Simulation summary

ωB97M-V without VV10//ωB97X-D3(BJ) run on gaseous SnCl3(SMe), name: trichloro(methanethiolato)tin finished: dipole moment = 2.58 D
scalar-relativistic r2SCAN run on an isolated pair of neutral H and Cu atoms, lowest electronic state found, positive if the Cu end is positive finished: dipole moment function μ(R) at R = 0.25 Å = 0.72 D, dipole moment function μ(R) at R = 0.3 Å = 0.80 D, dipole moment function μ(R) at R = 0.35 Å = 0.87 D, dipole moment function μ(R) at R = 0.4 Å = 0.94 D, dipole moment function μ(R) at R = 0.45 Å = 1.02 D, dipole moment function μ(R) at R = 0.5 Å = 1.09 D
ωB97M-V without VV10//ωB97X-D3(BJ) run on gaseous SbCl2(NCO), name: dichloro(isocyanato)antimony finished: dipole moment = 3.23 D
ωB97M-V without VV10//ωB97X-D3(BJ) run on gaseous Ir(Me-amd)2, name: bis(N,N'-dimethylacetamidinato)iridium finished: dipole moment = 0.08 D